DFT results

Fe2 I6 Li1 [C2/c], (1 0 1̄) surface plane by r²SCAN => surface energy γ 0.04 J m⁻²
O6 Ra3 Ru1 [C2/m], (0 0 1) surface plane by r²SCAN => surface energy γ 0.55 J m⁻²
Ni1 Re1 [P4/mmm], (2 0 1) surface plane, nonmagnetic calculation by r²SCAN => surface energy γ 2.79 J m⁻²
Li2 Mg3 Si2 [R3̄m], (0001) surface plane by r²SCAN => surface energy γ 0.79 J m⁻²
Cu1 Pm1 [Cmcm], (1 0 1) surface plane by r²SCAN => surface energy γ 1.07 J m⁻²
Bi3 Cu1 Zr5 [P6₃/mcm], (112̄0) surface plane by r²SCAN => surface energy γ 1.23 J m⁻²
Al2 Co1 F9 [P3̄m1], (112̄1) surface plane by r²SCAN (remark: may be polar) => surface energy γ 0.81 J m⁻²
Sc5 Si1 Te5 [C2/m], (2 0 1̄) surface plane by r2SCAN+rVV10 => surface energy γ 0.66 J m⁻²